DFT results

r²SCAN gives NaZr3Te6 (P-31m) an enthalpy of formation of -1.11 eV atom⁻¹.
r²SCAN, with independent particles predicts that Nb5Se4 (I4/m) has a k (film, λ = 365 nm) of 2.41 and a n (film, λ = 365 nm) of 2.37.